HSE06 hybrid DFT predicts that AlZr2La [#63] has a calculated band gap of 0.00 eV.
r2SCAN meta-GGA predicts that Pd3Fe5Cr2 [#10] (remark: doubtful) has a V/N of 13.5 Å³/atom.
PET-MAD-S 1.6 (machine-learned potential) gives Pb5S2SeTe2 [#107] (at 1 GPa) a V/N of 30.4 Å³/atom.
DFT (PBEsol) gives AlGaNSb [#156] an electronic density of states near the Fermi level (within about 0.2 eV) of 0.366 states/eV per atom.
DD-r2SCANH gives LiTaO2 [R3m] a calculated smallest direct gap of 2.907 eV.
DFT (PBEsol) predicts that Rh2MgS4 [#227] has a Hill shear modulus of 34.08 GPa, a polycrystalline Young's modulus (Hill) of 92.56 GPa, an elastic stiffness coefficient c11 of 140.3 GPa, an elastic stiffness coefficient c12 of 93.02 GPa and an elastic stiffness coefficient c44 of 43.56 GPa.
r2SCAN meta-GGA predicts that Mo2FeB2 [P4/mbm] (+2.4% biaxial strain in the (110) plane) has a 589 nm reflectivity of 55.93 %, a 589 nm refractive index of 3.348 and a 193 nm refractive index of 1.845.
HSE06 hybrid DFT gives In3Cu2Ti3 [#189] (+0.8% biaxial strain in the (0001) plane) an electronic density of states near the Fermi level (within about 0.2 eV) of 0.383 states/eV per atom, a DOS spin polarization near EF of -77.23 % and a largest single-site spin moment (m_max) of 0.301 μB.